Computed values

HSEsol predicts that GdAgHg7Cd3Te4Se8 in P1 has a computed band gap of 0.7 eV. r²SCAN gives Al35Si2P35 in P3m1 a density of 2.34 g/cm³, an energy above competing phases of 24 meV/atom and a cohesive energy of 4.22 eV/atom. r2SCAN+U predicts that La2AlCrO6 in R-3 has a largest atomic moment of 2.38 μB, a magnetisation of 0.00 T and a lead of parallel spins over the best other order of -5 meV per magnetic atom. r²SCAN gives Ta4Ni2Pt3 in I4/mmm a formation energy of -0.5 eV/atom. r2SCAN+rVV10 predicts that PbGa2S4 (001) in Fddd has a surface energy of 0.4 J/m2. r²SCAN predicts that Y3PdAu in Pmc2_1 has a formation energy of -0.7 eV/atom. r2SCAN+rVV10 gives KY2SbTe2 in P-3m1 a shear modulus of 26 GPa and a Young's modulus of 63 GPa. RPBE gives copper(II) telluride in R-3m (face: (0 0 1)) (remark: on (0001)) a potential of zero charge in RPBE of 0.66 V and a double layer's capacitance in RPBE of 14.0 μF/cm². HSE06 gives Lu2MgAl4HfO12 in Pm a magnetic moment of 0.0 μB/atom. HSE06 gives Y2ZnSe4 in P6_3mc a computed band gap of 1.8 eV. PBEsol gives Rh3In5AlTe (111) in Fmm2 a surface energy of 1.1 J/m2. r²SCAN gives MnAl2Si (11-20) in P6_3/mmc a surface energy of 1.4 J/m2. r²SCAN predicts that SrMgNi4 in F-43m has a magnetic moment of 0.2 μB/atom. r2SCAN+rVV10 gives Hf2Pt2SnGe in Pmn21 a magnetic moment of 0.0 μB/atom. r2SCAN+rVV10 predicts that Sr4As2S in I-42d has a bulk modulus of 41 GPa. HSE06 gives HgCd3O2F4 in Ibca a computed band gap of 3.0 eV.